First-principles data

## HfZrO4 (Pc), La on Hf's site, polar orthorhombic phase, Hf and Zr in alternate (001) planes, charge +2, spin 3/2, about C1 symmetry, nucleus: Zr with 7 O at 2.03 to 2.28 Å, 8.26 Å from the atom with the most spin
HSE results
remark: a lower, rearranged state exists; the defect's images may have set the spin's place; the isotropic part is numerically unsure by about 3 MHz; the isotropic part lacks core polarization
A(⁹¹Zr) principal value (smallest in magnitude): -2.96 MHz
⁹¹Zr hyperfine interaction tensor eigenvalue of second-largest magnitude: -3.02 MHz
A(⁹¹Zr) principal value (largest in magnitude): -8.51 MHz

## polar orthorhombic (Pca21) Hf0.5Zr0.5O2 with Ta on 12.5% of the cation sites and N on 6.25% of the anion sites, stress-free, one quasi-random Hf14Zr14Ta4O60N4 cell, uniform polarization reversal through the tetragonal structure
HSE06 on r²SCAN+rVV10 geometries results
remark: not checked against measurements; the tetragonal structure is distorted
ferroelectric switching barrier: 62.3 meV per formula unit